DFT results

We ran PBEsol on the band of the O-H stretch of hydrogen-bonded OH bonded to Si (2 modes per cell) at the reacting site before the step Hf-O-H* + AlMe3 → Hf-O-AlMe2* + CH4 (earlier: HfCl4 binds at O-H and loses Cl as HCl, then H2O replaces the grafted group's Cl with OH, releasing HCl (three times)) on (101) surface of α-cristobalite SiO2 with 4.9 Q³ silanols/nm² (lateral cell size 1.6 nm²) and found that its average bond length for the stretching mode is 1.004 angstrom.